* Co-doped Σ9 (221)[1-10] symmetric tilt grain boundary of fcc Cu, substituting on the most open Cu site, one solute atom per 0.77 nm²: r2SCAN (remark: this method missed its lab check) segregation energy from substitutional solution in bulk copper (negative when the solute is bound) 0.06 eV
* interfacial Ru in the Cu(111)/Ta-TaN(0001) coincidence interface (Ta-terminated TaN, WC structure type), one solute atom per 0.66 nm², matched at 4:3 surface cells, rotated by 30°, TaN strained by -0.6% and -0.6%: r2SCAN (remark: not checked against measurements; an idealized interface, with no sites tried inside the TaN) E<sub>seg</sub> at the most favorable segregation site, relative to a substitutional site in bulk Cu (negative if bound) -1.05 eV
* Ta segregant at the N-terminated Cu(111)/TiN(111) coincidence interface, one solute atom per 0.66 nm², matched at 4:3 surface cells, rotated by 30°, TiN strained by -2.4% and -2.4%: RPBE (remark: not checked against measurements; an idealized interface, with no sites tried inside the TiN; the two sides sheared, so it depends on the coverage) E<sub>seg</sub> at the most favorable segregation site, relative to a substitutional site in bulk Cu (negative if bound) -2.67 eV
* Mn at the coincidence interface of Cu(111) with C-terminated 3C-SiC(-1-1-1), substituting on the most compressed Cu site, one solute atom per 0.72 nm², matched at 13:9 surface cells, rotated by 13.9°, SiC strained by -1.4% and -1.4%: r2SCAN (remark: not checked against measurements; an idealized interface, with no sites tried inside the SiC) segregation energy from substitutional solution in bulk copper (negative when the solute is bound) -0.21 eV